{"formula": "Sr2Ca2Sb2S", "sg": "I4/mmm", "xc": "r²SCAN + SOC", "valence split off energy [eV]": 0.53, "valence spin splitting [meV]": 0.00, "valence spin splitting coefficient α [eV Å]": 0.00, "conduction spin splitting [meV]": 0.00, "conduction spin splitting coefficient α [eV Å]": 0.00}
{"formula": "Na3Sr(CO3)(PO4)", "sg": "P21", "xc": "r²SCAN", "field gradient Vzz (P) [×10²¹ V/m²]": -0.53, "field gradient's asymmetry (P)": 0.43}
{"formula": "Y3Ru2Ge4", "sg": "C2/m", "xc": "r²SCAN", "interband ε2 (3 eV)": 13, "interband ε2 (5 eV)": 9.1}
{"formula": "Cs2NaAcCl6", "sg": "P21/c", "xc": "r²SCAN+rVV10", "band centre from the valence band top (filled shells, Cl 3p) [eV]": -0.66}
{"formula": "V2WMn3", "sg": "P4/mmm", "xc": "r²SCAN", "reflectance (450 nm) [%]": 48, "reflectance (550 nm) [%]": 48, "reflectance (633 nm) [%]": 49, "reflectance (650 nm) [%]": 49}
{"formula": "Sr2AuGa4Al3", "sg": "P-4m2", "xc": "r²SCAN", "unscreened plasma energy of free electrons [eV]": 4.73, "least unscreened plasma energy over polarisations [eV]": 3.25, "lowest plasmon [eV]": 12.97, "sunlight absorbed by an opaque piece [%]": 39, "daylight through a 10 nm film [%]": 18, "width of hyperbolic range [eV]": 0.00}
{"formula": "GdSb", "sg": "Fm-3m", "xc": "r²SCAN+rVV10", "bulk modulus [GPa]": 63}
{"formula": "InAlS3", "sg": "P61", "xc": "r²SCAN", "mean Bader charge (In) [e]": 1.42, "mean Bader charge (Al) [e]": 2.35, "mean Bader charge (S) [e]": -1.25}